First-principles data

1. BaPbHfZrO6 (F-43m): hybrid DFT (HSE06) mixing enthalpy with respect to Fm-3m BaPbHf2O6 and Fm-3m BaPbZr2O6 -0.168 meV/atom